Calculated properties

When tetragonal ordered Mg<sub>0.5</sub>Hg<sub>0.5</sub>S in No. 115 is calculated with HSEsol, the calculated largest eigenvalue gap in the neighborhood of the Fermi level is 1.992 eV and the calculated energy gap between occupied and unoccupied states is 1.992 eV.
When orthorhombic V<sub>2</sub>SnGeH<sub>2</sub> in No. 25 is calculated with MS2, the density of electronic states g(E) within roughly 0.4 eV on either side of the Fermi level is 0.514 states/eV per atom.
We ran PET-MAD-S 1.6+D3(BJ) (machine-learned potential) on monoclinic hafnium zirconium platinum selenide HfZrPt<sub>2</sub>Se<sub>8</sub> in No. 12 and found that its bulk modulus B is 37 GPa.
When tetragonal ordered NaAgSe₀.₂₅S₀.₂₅Te₀.₅ in I4mm, #107 is calculated with PBEsol (remark: doubtful: the gap is so narrow that the bands may be crossed or inverted), the calculated band-gap energy is 0.10 eV.
When monoclinic ordered Ge<sub>0.5</sub>Si<sub>0.5</sub>P in No. 8 is calculated with PBE+D3(BJ), the cell volume per atom is 19.5 Å³ per atom.
When a (11-20) slab of rhombohedral In<sub>4</sub>GaAs<sub>4</sub>Sb in No. 160 (4.3 Å thin film) is calculated with LAK (remark: doubtful: it includes the strain energy of another functional's geometry), the surface energy per unit area is 0.44 J/m^2.
When a neutral N-site vacancy (V<sub>N</sub>) (site 3 of 3) in rhombohedral Ga<sub>5</sub>AlN<sub>5</sub>P in No. 146 (24-atom simulation cell) is calculated with HSE06 (remark: doubtful: the moment doesn't fit the electron count, so bands are partly filled on this k-mesh), the calculated largest eigenvalue gap in the neighborhood of the Fermi level is 2.003 eV, the calculated energy gap between occupied and unoccupied states is 0.000 eV, the total spin magnetic moment of the cell is 0.744 μ_B and the largest local spin magnetic moment μ<sub>spin</sub> is 0.110 μ_B.
When a (100) slab of orthorhombic Hf<sub>2</sub>Al<sub>3</sub> intermetallic in No. 43 (9.5 Å thin film) is calculated with LDA (remark: doubtful: it includes the strain energy of another functional's geometry), the surface energy per unit area is 2.03 J/m^2.
When Bi replacing Te (Bi<sub>Te</sub>) in a sheet of Sc<sub>2</sub>Se<sub>2</sub>Te (substituted fraction x = 1/7) is calculated with PBEsol (remark: doubtful: the moment doesn't fit the electron count, so bands are partly filled on this k-mesh), the total spin magnetic moment of the cell is 0.519 μ_B and the largest local spin magnetic moment μ<sub>spin</sub> is 0.072 μ_B.
When Sc2InN3 in Immm is calculated with PBE, the calculated band-gap energy is 1.16 eV.
When a (100) slab of orthorhombic ordered GaP<sub>0.8</sub>As<sub>0.2</sub> in No. 44 (3.9 Å thin film) is calculated with LDA, the IP is 5.66 eV.
We ran PBEsol on a thin film exposing the (100) face of TaMoGe₂Si₂ (about 8 Å thick (on the ordered crystal's own axes), with Pd for the outermost Ge) and found that its workfunction is 4.53 eV.
When neutral Li at an interstitial site (Li<sub>i</sub>) in orthorhombic niobium tungsten selenide NbWSe<sub>4</sub> in No. 59 (24-atom cell, μ<sub>i</sub> = μ<sub>i</sub>(pure element)) is calculated with MACE-MPA-0 (machine-learned potential) (remark: doubtful: it includes the strain energy of another functional's geometry), the ΔE<sub>f</sub> is -0.74 eV.
When a neutral O-site vacancy (V<sub>O</sub>) (site 5 of 5) in monoclinic tantalum niobium oxide TaNbO<sub>5</sub> in No. 6 (28-atom cell, μ<sub>i</sub> = μ<sub>i</sub>(pure element)) is calculated with SevenNet-l3i5 (machine-learned potential), the ΔE<sub>f</sub> is 4.99 eV.
We ran AM05 on a sheet of MgI2 and found that its E<sub>vac</sub> − E<sub>CBM</sub> is 2.65 eV.
We ran PET-OMAD-S (machine-learned potential) on TaNbV4N6 in Amm2 and found that its cell volume per atom is 9.1 Å³ per atom.
We ran PBE on the (100) surface of NbSiAs in P4/nmm (8.8 Å film) and found that its surface energy per unit area is 1.84 J/m^2.
We ran PBEsol+D3(BJ) on a (010) slab of orthorhombic Ga<sub>3</sub>AsSb<sub>2</sub> in No. 44 (12.9 Å thin film) (remark: doubtful: it includes the strain energy of another functional's geometry) and found that its surface energy per unit area is 0.82 J/m^2.
We ran PBE+D3(BJ) on a free-standing 2D crystal of monoclinic ordered Sb<sub>2</sub>Se<sub>1.5</sub>Te<sub>1.5</sub> in No. 12 (1-layer-thick film) (remark: doubtful) and found that its harmonic average of the effective mass of holes over crystal directions is 1.041 m₀.
We ran PBE on a (100) thin film of WNb intermetallic (thickness ~10 Å, Re replacing the outermost Nb atoms) and found that its density of electronic states g(E) within roughly 0.2 eV on either side of the Fermi level is 1.151 states/eV per atom.
We ran PBE on the (110) surface of bcc Fe in Im-3m (9.8 Å film) (remark: doubtful: it includes the strain energy of another functional's geometry) and found that its surface energy per unit area is 2.54 J/m^2. In experiments on Fe (Im-3m), the mean surface energy is 2.1 J/m² (generally measured just below the melting point).
We ran PBE on Al2PAs in Cm and found that its E<sub>f</sub> is -0.55 eV per atom.
When a neutral S-on-Sn antisite in Co3InSnS2 in R-3m (28-atom cell) is calculated with PBEsol, the average outward breathing displacement of the defect's nearest neighbours is -0.054 angstrom and the largest displacement of a host atom is 0.192 angstrom.
When a neutral H vacancy in SrBaH4 in P4/mmm (24-atom cell, from the pure elements) is calculated with PBE+D3, the ΔE<sub>f</sub> is 0.89 eV.
When orthorhombic Ru<sub>2</sub>NiAl<sub>3</sub> intermetallic in No. 65 is calculated with PBE (remark: doubtful: it includes the strain energy of another functional's geometry), the E<sub>f</sub> is -0.70 eV per atom.
We ran PBEsol on the (010) surface of Ga4AlAs4Sb in Cm (6.1 Å film) and found that its IP is 4.99 eV.
When neutral C at an interstitial site (C<sub>i</sub>) in beta-cobalt (27-atom cell, μ<sub>i</sub> = μ<sub>i</sub>(pure element)) is calculated with PBEsol, the ΔE<sub>f</sub> is 0.51 eV.
When the (100) surface of HfSnO4 in Cmmm (13.4 Å film) is calculated with LDA, the IP is 7.77 eV.
When a (11-20) slab of rhombohedral CdZn<sub>4</sub>S<sub>4</sub>Se in No. 160 (7.8 Å thin film) is calculated with PBE, the E<sub>vac</sub> − E<sub>CBM</sub> is 3.79 eV.
When a (010) slab of orthorhombic In<sub>2</sub>GaAsSb<sub>2</sub> in No. 44 (13.5 Å thin film) is calculated with PBE, the surface energy per unit area is 0.38 J/m^2.
When a free-standing 2D crystal of zirconium tin sulfide ZrSn<sub>2</sub>S<sub>6</sub> is calculated with HSEsol, the calculated band-gap energy is 1.80 eV.
We ran PBE+D3(BJ) on a free-standing 2D crystal of 2H-cadmium iodide (4-layer) and found that its mean NN distance is 2.998 angstrom, its thickness between the outermost atoms is 24.07 angstrom and its average layer spacing d<sub>avg</sub> is 6.866 angstrom.